Simulation summary

Task: estimate the r2SCAN+rVV10 result for a Hf atom (bonded to 4 Cl, and to 2 O of the surface) of intact adsorbed HfCl4 on silicon (111) surface with one OH bonded to every outermost atom (coverage 0.87 per nm²) (remark: an idealized termination).
Answer: min. Hf-Cl bond distance 2.32 Å, longest Hf-Cl bond distance 2.49 Å, shortest adsorbate–surface Hf–O distance 2.20 Å, longest adsorbate–surface Hf–O bond 2.32 Å and z − z(top heavy atom of the adsorbate-free surface) 1.6 Å